Calculated properties

FePt2Pd6 (C2/m), under +4.5% shear between [001] and [010]; vdW-DF2; near-Fermi-level density of states (DOS, window half-width ≈ 0.2 eV) 1.085 states/eV per atom; degree of spin polarisation around EF -11.24 %; largest atomic spin magnetic moment 3.148 μ_B
MgCdB4 (Cm); r²SCAN-L (remark: doubtful: it includes the strain energy of another functional's geometry); total-energy difference E − E(ordered Pmmm) -4.655 meV per atom